Calculated properties

Q: What does DFT-r2SCAN give for 6R-CaSi2?
A: The calculated density is 2.44 g/cm³, the decomposition energy (negative if stable) is -16 meV per atom, the crystal binding energy relative to isolated atoms is 4.24 eV per atom and the density of states at the Fermi level is 0.15 per eV per atom.
Measurements on it find a density of 2.5 g/cm³ (C12).

Task: estimate the DFT-r2SCAN result for α-SrSi2.
Answer: calculated density 3.41 g/cm³, decomposition energy (negative if stable) -31 meV per atom, crystal binding energy relative to isolated atoms 4.13 eV per atom and density of states at the Fermi level 0.11 per eV per atom
When SrSi2 (P4332) is measured, the density is 3.45 g/cm³ (cubic, about 1.5 wt% Ca impurity, X-ray density).